Crystal	Space group	Case	Method	Result
MgZnSe2	Pmn21	-	G0W0 from r2SCAN	theoretical direct–fundamental quasiparticle gap difference (G₀W₀, electron–hole interaction neglected) 0.00 eV
InGa7As8	F-43m	hydrogen in an interstitial position	the study of a defect in DD-RSH-CAM (with r2SCAN's lattice and size correction)	donor level below the CBM (DD-RSH-CAM) 0.26 eV; acceptor charge transition level (CTL) of the defect above E_V in DD-RSH-CAM 0.94 eV; DD-RSH-CAM depth of the defect's deepest level from the nearer band edge 0.26 eV; DD-RSH-CAM formation energy of H_i⁺ at the VBM referenced to H2 gas 1.35 eV